Computed values

According to r²SCAN+rVV10, HfSeS in P3m1 has a calculated band gap of 1.00 eV. According to r²SCAN+U, V3(P2O7)2 in P21/c has a bulk elastic modulus of 72 GPa.